| crystal | symmetry | case | measured | theory | remark | result |
|---|---|---|---|---|---|---|
| CoPt₃Al₆ | P3m1, No. 156 | - | - | SevenNet-0 (machine-learned potential) | - | Voigt–Reuss–Hill shear modulus 33.59 GPa; Hill Young's modulus E_H 92.97 GPa; C11 184.4 GPa; C12 116.6 GPa; C13 101.2 GPa; C33 195.6 GPa |
| normal spinel zinc orthostannate | Fd3̄m, No. 227 | - | - | r2SCAN | - | Voigt–Reuss–Hill shear modulus 53.72 GPa; Hill Young's modulus E_H 146.1 GPa; C11 211.9 GPa; C12 155.4 GPa; C44 82.51 GPa |
| NaIn₃ | Pm3̄m, No. 221 | - | - | AM05 | - | Voigt–Reuss–Hill shear modulus 12.80 GPa; Hill Young's modulus E_H 33.79 GPa; C11 45.55 GPa; C12 24.18 GPa; C44 14.44 GPa; VRH Poisson's ratio 0.320 |
| wurtzite indium(III) arsenide | P6₃mc, No. 186 | - | InAs (F-43m): shear modulus = 28 GPa, Young's modulus = 74 GPa, Poisson's ratio = 0.3, longitudinal speed of sound = 4.35 km/s, transverse speed of sound = 2.35 km/s; InAs (sphalerite, F-43m): Vickers hardness = 3.3 GPa | revPBE | doubtful | Voigt–Reuss–Hill shear modulus 23.90 GPa; Hill Young's modulus E_H 61.10 GPa; VRH Poisson's ratio 0.278; theoretical Vickers hardness (H_v, empirical model) 3.609 GPa; isotropic aggregate V_P 3.855 km s⁻¹; polycrystalline transverse sound velocity 2.137 km s⁻¹ |
| pyrite-type OsS2 | Pa-3 | - | - | vdW-DF | - | Voigt–Reuss–Hill shear modulus 124.5 GPa; Hill Young's modulus E_H 298.6 GPa; C11 393.1 GPa; C12 51.27 GPa; C44 100.6 GPa; VRH Poisson's ratio 0.199 |
| Mg₃Cd₂Zn₃O₈ | P3m1, No. 156 | - | - | MACE-MPA-0 (machine-learned potential) | - | Voigt–Reuss–Hill shear modulus 33.53 GPa; Hill Young's modulus E_H 90.89 GPa; C11 148.9 GPa; C12 81.24 GPa; C13 76.19 GPa; C33 179.8 GPa |
| Au₂Ni₃In₂ | Cm, No. 8 | - | - | MACE-MPA-0 (machine-learned potential) | - | Voigt–Reuss–Hill shear modulus 22.66 GPa; Hill Young's modulus E_H 62.74 GPa; VRH Poisson's ratio 0.385; isotropic aggregate V_P 3.295 km s⁻¹; polycrystalline transverse sound velocity 1.427 km s⁻¹; elastic Debye temperature θ_D 186.5 K |
| TaNiAl₂ | I4̄m2, No. 119 | - | - | MACE-MPA-0 (machine-learned potential) | - | Voigt–Reuss–Hill shear modulus 48.90 GPa; Hill Young's modulus E_H 132.8 GPa; C11 204.7 GPa; C12 182.2 GPa; C13 115.7 GPa; C33 189.5 GPa |
| Na₂MgSiO₄ | C222₁, No. 20 | - | - | MACE-MPA-0 (machine-learned potential) | - | Voigt–Reuss–Hill shear modulus 32.41 GPa; Hill Young's modulus E_H 83.85 GPa; VRH Poisson's ratio 0.293; isotropic aggregate V_P 6.644 km s⁻¹; polycrystalline transverse sound velocity 3.592 km s⁻¹; elastic Debye temperature θ_D 502.3 K |
| InBP2 | P-4m2 | - | - | PET-OMAD-S (machine-learned potential) | - | Voigt–Reuss–Hill shear modulus 55.11 GPa; Hill Young's modulus E_H 139.6 GPa; C11 169.0 GPa; C12 56.02 GPa; C13 64.97 GPa; C33 191.4 GPa |
| LiAg₇ | Fm3̄m, No. 225 | using the LiPd₇ cell parameters | - | PET-OMAD-S (machine-learned potential) | - | Voigt–Reuss–Hill shear modulus 62.33 GPa; Hill Young's modulus E_H 169.3 GPa; C11 244.1 GPa; C12 176.2 GPa; C44 93.55 GPa; VRH Poisson's ratio 0.358 |
| CrMnTe₂ | Pnnm, No. 58 | - | - | PET-OMat-S (machine-learned potential) | - | Voigt–Reuss–Hill shear modulus 18.19 GPa; Hill Young's modulus E_H 47.64 GPa; VRH Poisson's ratio 0.309; isotropic aggregate V_P 3.195 km s⁻¹; polycrystalline transverse sound velocity 1.679 km s⁻¹; elastic Debye temperature θ_D 195.7 K |